Simulation summary

| crystal | system | functional | total net Bader charge summed over the adsorbate atoms [e] | ΔΦ_ads [eV] | highest-frequency harmonic mode of the adsorbate [cm^-1] |
|---|---|---|---|---|---|
| CH2OH/Ru(0001) with 1.9 EtCp nm⁻² preadsorbed | lateral cell area: 1.59 nm² | rev-vdW-DF2 | -0.34 | -0.12 | 3460 |